{"compound": "cubic Gd2RhIr(211) surface", "space_group": "Fm-3m, #225", "method": "r2SCAN", "E_vac − E_F [eV]": 3.1}
{"compound": "Cr3Si-type V3Ni(321) surface", "method": "r2SCAN", "E_vac − E_F [eV]": 4.0}
{"compound": "LiMgIn", "space_group": "P63/mmc", "system": "(11-20) surface", "method": "r2SCAN", "E_vac − E_F [eV]": 3.9}
{"compound": "cubic Ti2NbSn(331) surface", "space_group": "Fm-3m, #225", "method": "r2SCAN", "E_vac − E_F [eV]": 4.1}